tetragonal TaTiSb [I4/mmm, tetragonal] by PET-OMat-S (machine-learned potential) -> volume 19.7 Å³/atom
BiCoO3 [Pnma] by CHGNet 0.3.0 (machine-learned potential) (remark: doubtful: it relaxed to a cell whose proportions differ from the given one's by over 8%) -> volume 12.1 Å³/atom
tetragonal MgCa₅ [P4/mmm, tetragonal] by SevenNet-l3i5 (machine-learned potential) (remark: doubtful: it relaxed to a cell whose proportions differ from the given one's by over 8%) -> volume 38.7 Å³/atom
tetragonal CuBaSeF [P4/nmm, tetragonal] by SevenNet-l3i5+D3(BJ) (machine-learned potential) -> volume 20.1 Å³/atom
orthorhombic PtSnS₂Te₂ [Imm2, orthorhombic] by optPBE-vdW -> volume 27.3 Å³/atom
trigonal Ga₂Mo₃VC₂ [P3m1, trigonal] by r2SCAN -> volume 12.8 Å³/atom
Ti3RhIr8 [P2/m] by PET-OMat-S (machine-learned potential) -> volume 14.5 Å³/atom
trigonal Bi₂BaO₆ [P3̄1m, trigonal] by MACE-MPA-0 (machine-learned potential) -> volume 18.6 Å³/atom
rhombohedral Ni₂Co₆Ti₃Sc [R3m, rhombohedral] by SevenNet-l3i5 (machine-learned potential) -> volume 12.6 Å³/atom
Sr2PtCd3Ga4 [P-4m2] by PBEsol -> volume 22.2 Å³/atom
rhombohedral ordered Mg₀.₄Zn₀.₆S₀.₄Te₀.₆ [R3m, rhombohedral] by r2SCAN -> volume 26.4 Å³/atom
CaPtP [P-6m2] by PBEsol -> volume 19.5 Å³/atom
SrCa4O5 [C2/m] by r2SCAN -> volume 14.5 Å³/atom
rhombohedral RuPdF₆ [R3̄, rhombohedral] by PBEsol -> volume 12.8 Å³/atom
CaCuO2 [Cmmm] by HSE12s+SOC -> volume 11.6 Å³/atom
LiRhS2 [P-3m1] by PET-OMat-S (machine-learned potential) -> volume 15.9 Å³/atom